Calculated properties

With HSE06, we obtain for CdZn3Sn2O8 (space group R-3m) a calculated bandgap of 2.00 eV. Calculations on PdTeIBr (space group P2_1/m) with r2SCAN+D3(BJ) (remark: doubtful: the cell and its end members may not have kept one structure) yield an alloy formation enthalpy from the P21/m parent compounds PdTeI2 and PdTeBr2 of 2.099 meV/atom. With r2SCAN+SOC, we obtain for SrCaPt2Ga (space group Imm2) (biaxially strained by -1% in the (010) plane) a calculated bandgap of 0.00 eV. With r2SCAN, we obtain for Ti2VRh (space group P4/mmm) a ΔH_f of -0.48 eV/atom. With HSE06, we obtain for Si3C2Ge (space group Imm2) a ΔH_f of 0.13 eV/atom. With r2SCAN, we obtain for V5Ru (space group Cmmm) a density of states within about 0.2 eV of the Fermi energy of 0.967 states/eV per atom, a ħω_p (directional average) of 6.068 eV and a direction-averaged ρλ of 6.417 10⁻¹⁶ Ω m². With r2SCAN, we obtain for Au3PSe4 (space group Pmn2_1) (remark: doubtful) a m_h* (harmonic average over directions) of 0.638 mₑ. Calculations on delta′-dititanium nitride (biaxially strained by +1% in the (001) plane) with GFN1-xTB (tight binding) (remark: without LO-TO splitting) yield a highest optical phonon frequency at Γ of 328 cm-1. With HSE06, we obtain for Ca2FeCo3Si2P2 (space group C2) (-1.2% biaxial strain in the (001) plane) a density of states within about 0.2 eV of the Fermi energy of 0.232 states/eV per atom, a strain energy of 3.888 meV/atom and an avg. in-plane stress (+ = tension) of -3.751 GPa. With PBEsol, we obtain for CsRb2InCl6 (space group R3) (remark: without LO-TO splitting) a highest optical phonon frequency at Γ of 263 cm-1. Calculations on LaH2Br (space group R-3m) (pressurized to 6 GPa) with HSE06+D3 yield a cell parameter a of 3.910 Å, a lattice constant c of 29.61 Å, a crystal density of 5.612 g/cm³, a mean distance to the closest neighbouring atom of 2.462 Å, a shortest H nearest-neighbour distance of 2.273 Å and a longest H–X distance (X = first-shell neighbor) of 2.628 Å. With PBEsol, we obtain for Sr2As2O2TeSe2 (space group C2/m) an isotropic aggregate V_S of 2.109 km s⁻¹ and a θ_D from elastic constants of 243.5 K. Calculations on Cd3S2Se (space group P6_3mc) with WC yield a calculated direct band gap of 0.819 eV. Calculations on ZrPd2Sn (space group Fm-3m) with BEEF-vdW (remark: without LO-TO splitting) yield a highest optical phonon frequency at Γ of 153 cm-1. With SCAN, we obtain for Ca2PdAgP2 (space group P-6m2) (with the lattice vectors of Ca2PdCuP2) a density of states within about 0.2 eV of the Fermi energy of 0.156 states/eV per atom. With BLYP, we obtain for TiNb2 (space group Cmcm) an average volume per atom of 18.4 Å³ per atom. With MACE-MPA-0 (machine-learned potential), we obtain for Mg3Zn3S4Te2 (space group P3m1) a Hill-averaged shear modulus G_H of 11.98 GPa, a polycrystalline Young's modulus (Hill) of 32.90 GPa, a single-crystal elastic constant C11 of 61.93 GPa, a single-crystal elastic constant C12 of 32.06 GPa, a single-crystal elastic constant C13 of 29.12 GPa and a single-crystal elastic constant C33 of 90.03 GPa. Calculations on NaCa2SbO (space group P4/mmm) with MACE-MPA-0+D3(BJ) (machine-learned potential) yield a single-crystal elastic constant C44 of 43.57 GPa, a VRH Poisson's ratio of 0.207, a polycrystalline longitudinal sound velocity of 5.610 km s⁻¹, an isotropic aggregate V_S of 3.410 km s⁻¹ and a θ_D from elastic constants of 406.6 K. With HSE06, we obtain for MgCu2SnTe3Se (space group Cm) an average volume per atom of 28.6 Å³ per atom. With HSE06, we obtain for IrPtRh2 (space group P2/m) a calculated bandgap of 0.00 eV. Calculations on CdHgZn3S5 (space group R3m) with r2SCAN yield an average volume per atom of 21.9 Å³ per atom. Calculations on V2AuC (space group R3m) with r2SCAN+SOC yield a density of states within about 0.2 eV of the Fermi energy of 0.637 states/eV per atom and a ⟨v_F⟩ of 3.033 10⁵ m/s. With HSE06, we obtain for GaAlN2 (space group R-3m) a calculated direct band gap of 3.975 eV. With HSE06, we obtain for MgZn2Al3 (space group Cmmm) (on the lattice of MgZn2Ga3) a lowest q = 0 optical phonon frequency ν_opt (minus sign if imaginary) of 80.67 cm-1. With GW (G0W0 from r2SCAN), we obtain for ScGa2AlN4 (space group Cmmm) (biaxially strained by +1% in the (010) plane) a calculated direct band gap of 1.555 eV. With PBEsol, we obtain for MnPtCu2 (space group I4/mmm) a single-crystal elastic constant C12 of 160.7 GPa, a single-crystal elastic constant C13 of 153.0 GPa, a single-crystal elastic constant C33 of 232.2 GPa, a single-crystal elastic constant C44 of 100.9 GPa, a highest spin magnetic moment among all atomic sites of 3.650 Bohr magnetons and a VRH Poisson's ratio of 0.332. Calculations on YTa2Ni2 (space group I4/mmm) with MACE-MPA-0 (machine-learned potential) yield a lowest q = 0 optical phonon frequency ν_opt (minus sign if imaginary) of 50.21 cm-1. With PBEsol, we obtain for Ti3Mo2 (space group I4/mmm) a ħω_p (directional average) of 5.569 eV, an ω_p (basal plane) of 5.877 eV, a c-axis Drude plasma frequency of 4.893 eV, a direction-averaged ρλ of 5.749 10⁻¹⁶ Ω m², a resistivity–mean free path product in the basal plane of 4.913 10⁻¹⁶ Ω m² and a ρλ product along [001] of 8.716 10⁻¹⁶ Ω m². Calculations on HfZr3N (space group Pm-3m) with r2SCAN (remark: without LO-TO splitting) yield a highest optical phonon frequency at Γ of 476 cm-1. Calculations on aluminum orthoniobate (space group Cmmm) with HSE06 yield an average volume per atom of 10.2 Å³ per atom. Calculations on Rb2TlAsO4 (space group Imm2) with r2SCAN+D3(BJ)-ATM (remark: doubtful) yield a CBM effective mass of 0.92 mₑ. With PBEsol, we obtain for Ag2Au3Sn (space group P1) an average volume per atom of 17.7 Å³ per atom.